Simulation summary

gaseous NiCl(OH)⁺, quartet, cation of: chloro(hydroxo)nickel | ωB97X-D3(BJ) | Hirshfeld atomic charge of Ni: 0.71 e | Hirshfeld atomic charge of Cl: 0.20 e | sum of Hirshfeld atomic charges over the OH ligand: 0.09 e | net Hirshfeld spin population at the Ni site: 1.77 | net Hirshfeld spin population at the Cl site: 0.65 | integrated spin density on the OH ligand (Hirshfeld partitioning): 0.58
B2 YAg, geometry optimized at the r²SCAN level | r²SCAN + SOC + Boltzmann transport with a constant mean free path (remark: not checked against measurements) | Δρ⊥/ρ0 (orbital, averaged over three axes, Bλ = 100 T·nm): 0.50 % | Δρ⊥/ρ0 (orbital, averaged over three axes, Bλ = 1000 T·nm): 19 % | three-axis-averaged longitudinal orbital magnetoresistance at Bλ = 100 T·nm: 0.14 % | three-axis-averaged longitudinal orbital magnetoresistance at Bλ = 1000 T·nm: 3.3 %